First-principles data

Q: What does r2SCAN+rVV10 give for rhombohedral ordered Mg0.5Hg0.5O (space group R-3m, no. 166)?
A: The shear modulus G is 27 GPa and the Young's modulus (Y) is 75 GPa.

Q: What does r²SCAN give for the neutral Va_Sr defect in tetragonal SrAg2V4O12 (space group P4/nbm, no. 125) (Sr-rich conditions)?
A: The defect formation enthalpy ΔHf is 10.28 eV.

Q: What does r2SCAN+rVV10 give for tetragonal PbCdI4 (space group I41/a, no. 88)?
A: The bulk elastic modulus is 28 GPa.

Q: What does r2SCAN+rVV10 give for orthorhombic osmium digermanide (OsGe2) (space group Cmce, no. 64)?
A: The bulk elastic modulus is 172 GPa.